1. Mg<sub>2</sub>N<sub>4</sub>TaZr [P2/m, No. 10]: DFT (r2SCAN) density of states within about 0.4 eV of the Fermi energy 0.200 states/eV per atom
2. Na<sub>2</sub>NiO<sub>4</sub>Pd [P2/m, No. 10], parallel spin alignment: AM05 density of states within about 0.4 eV of the Fermi energy 0.382 states/eV per atom, spin polarisation near the Fermi level 26.08 %, largest atomic spin magnetic moment 1.372 μB
3. La<sub>3</sub>O<sub>6</sub>Y [R-3, No. 148]: hybrid DFT (HSE06) calculated band gap 5.25 eV
4. Cd<sub>2</sub>HgMgTe<sub>4</sub> [P3m1, No. 156], ordered P3m1 structure with 10% unlike-atom pairs: DFT (LDA) average volume per atom 33.3 Å³/atom
5. C<sub>6</sub>H<sub>5</sub>ClN<sub>2</sub> [P-1, No. 2]: HISS calculated minimum direct band gap 4.111 eV
6. C<sub>10</sub>H<sub>8</sub>As<sub>3</sub>O<sub>6</sub>Ta [C2, No. 5]: r2SCAN+D3(BJ) ΔH<sub>f</sub> -0.25 eV/atom
7. AgIrS2 [P-3m1]: DFT-PBEsol ΔH<sub>f</sub> -0.20 eV/atom
8. AlIn<sub>2</sub>N<sub>6</sub>Sc<sub>3</sub> [Pm, No. 6]: DFT (r2SCAN) bulk modulus B<sub>0</sub> 209 GPa